- tetragonal Nb5W3(1 0 4) slab [P4/mmm, tetragonal]: r²SCAN work function Φ 4.66 eV
- tetragonal Ta2WB2(1 0 0) slab [P4/mbm, tetragonal]: r²SCAN work function Φ 4.28 eV